Within r2SCAN+D3(BJ), the (010) surface of Cd3Zn2S5 (Cm) (6.0 Å film) is found to have an E_vac − E_CBM of 3.8 eV.
Within r2SCAN+rVV10, Pb2 Se3 Sn1(100) (I4/mmm) (4.3 Å thin film) is found to have an E_vac − E_CBM of 3.4 eV.
Within DFT-HSE06, B2 rubidium iodide(110) (18.5 Å thin film) is found to have an E_vac − E_CBM of 1.4 eV. In the lab, RbI (Fm-3m) shows an electron affinity of 1.2 eV.
Within DFT-r2SCAN, the (010) surface of monoclinic HfO2 (P21/c) (7.8 Å film) is found to have an E_vac − E_CBM of 1.6 eV. In experiments on HfO2 (phase not stated), the electron affinity is 2.7 eV.
Ba1 Bi1 Cl1 O2(100) (Cmcm) (11.6 Å thin film) was studied in DFT-HSE06, where its E_vac − E_CBM equals 3.7 eV.
Within DFT-r2SCAN, a (001)-oriented film of quicksilver (≈8-Å-thick layer) is found to have an E_vac − E_CBM of 3.9 eV.
Within PBE+D3(BJ), a two-dimensional (2D) nanosheet of aurous sulfate (Fddd) (number of layers: 2) is found to have an E_vac − E_CBM of 4.4 eV.
Within WC, Ga1 In2 P2 Sb1(11-20) (P3m1) (6.4 Å thin film) is found to have an E_vac − E_CBM of 4.6 eV.
The (11-20) surface of CdSnP2 (R3m) (4.2 Å film) was studied in vdW-DF-C09, where its E_vac − E_CBM equals 4.1 eV. When CdSnP2 (chalcopyrite, I-42d) is measured, the electron affinity is 4.41 eV.
Within HSE06@PBE, As1 In3 P2(100) (I-4m2) (4.2 Å thin film) is found to have an E_vac − E_CBM of 3.3 eV.
chalcopyrite copper indium disulfide(110) (5.9 Å thin film) was studied in DFT-PBEsol, where its E_vac − E_CBM equals 4.2 eV. As measured, CuInS2 (chalcopyrite, I-42d) has an electron affinity of 4.04 eV.
The (110) surface of rock-salt PbSe (Fm-3m) (13.1 Å film) was studied in LAK, where its E_vac − E_CBM equals 3.5 eV. Experiment gives PbSe (Fm-3m) an electron affinity of 4.2 eV.
hafnium zirconate(010) (P21/m) (5.4 Å thin film) was studied in DFT-PBE, where its E_vac − E_CBM equals 2.7 eV.
Within DFT-PBEsol, hexagonal-diamond germanium(11-20) (film thickness: 6.1 Å, termination: H) is found to have an E_vac − E_CBM of 3.1 eV.
Within DFT-PBEsol, the (001) surface of CaZnF4 (I41/a) (5.5 Å film) is found to have an E_vac − E_CBM of 3.1 eV.
A two-dimensional (2D) nanosheet of O4 Sn3 Zn1 (Pmm2) (number of layers: 2) was studied in HSE06@PBE (remark: doubtful), where its E_vac − E_CBM equals 2.7 eV.